Task: estimate the optB88-vdW//rev-vdW-DF2 result for CH3OH adspecies on the Al termination of Al3Ta(110) (remark: the same calculation in rev-vdW-DF2 missed its lab check).
Answer: E_ads (negative if bound) -0.76 eV and reaction energy to form it from the gases CH4, H2O and H2 0.39 eV